* SnGe (P63/mmc), (0001) surface, 7.1 Å film, hydrogen-capped: r2SCAN meta-GGA E_vac − E_CBM 4.34 eV
* As (#164), 2D sheet, 1 layer: LDA+SOC E_vac − E_CBM 4.10 eV
* BaSiSe3 (#12), (001) facet, 16.0 Å film: GGA-PBEsol E_vac − E_CBM 2.74 eV
* Hf4ZrS5Se5 (Cm), sheet, 2 layers: HSE06+D3 (remark: doubtful) E_vac − E_CBM 4.85 eV
* PdTeI2, 2D sheet: TASK E_vac − E_CBM 5.33 eV
* Rb2KOCl (Cmcm), (110) surface, 7.9 Å film: optPBE-vdW E_vac − E_CBM 1.74 eV
* Cd3Se2Te (#43), (010) facet, 6.6 Å film: r2SCAN meta-GGA E_vac − E_CBM 3.87 eV
* YFeF6, Co substituting for Fe in a sheet, 25% Co: HSE12 E_vac − E_CBM 5.53 eV
* VGaO3 (P63/mmc), (10-10) surface, 8.2 Å film: HSE06 hybrid DFT E_vac − E_CBM 3.45 eV
* BaCuSF (#129), (100) facet, 8.1 Å film: HSE06 hybrid DFT E_vac − E_CBM 1.46 eV
* Ga3NP2 (#44), (010) facet, 10.9 Å film: r2SCAN meta-GGA E_vac − E_CBM 4.73 eV
* monoclinic FeAsO4, (010) facet, 12.2 Å film: r2SCAN meta-GGA (remark: not the ground state) E_vac − E_CBM 5.67 eV